SOGGA gives MgZn2O3 (space group P31m) a volume of 12 Å³ per atom.
TM gives Ca2Pd3Sb (space group R-3m) a volume of 20 Å³ per atom.
optPBE-vdW gives RuRh3 (space group I4/mmm) a volume of 14 Å³ per atom.
LDA+U gives VMoF6 (space group R-3) (+2.25% [11-20] uniaxial strain) a volume of 12 Å³ per atom.
PET-OMAD-S (machine-learned potential) gives In2AlP2As (space group I-4m2) (at 3 GPa) a volume of 23 Å³ per atom.
r²SCAN predicts that Ca4BiS2Br (space group I4/mmm) has a volume of 27 Å³ per atom.
LAK predicts that Mg3Rh3Ge (space group R-3m) has a volume of 17 Å³ per atom.
LAK predicts that Al2PSb (space group R3m) has a volume of 25 Å³ per atom.
PBEsol+D3(BJ) gives AgCu2AlS4 (space group I-42m) a volume of 18 Å³ per atom.
HSE gives SrCu2Se2 (space group I4/mmm) a volume of 20 Å³ per atom.
r2SCAN+D3(BJ)-ATM+SOC predicts that La2CdCu (space group Amm2) has a volume of 27 Å³ per atom.
r2SCAN+SOC gives CdY3N (space group Pmmm) a volume of 23 Å³ per atom.
r²SCAN predicts that CuIn2 (space group Fm-3m) has a volume of 21 Å³ per atom.
GFN1-xTB (tight binding) gives Ga3InNAs3 (space group Amm2) a volume of 21 Å³ per atom.
MACE-MPA-0 (machine-learned potential) predicts that CsAlS2 (space group C2/c) (+0.8% [010] uniaxial strain) has a volume of 32 Å³ per atom.
optPBE-vdW gives KLi2P (space group Fm-3m) a volume of 19 Å³ per atom.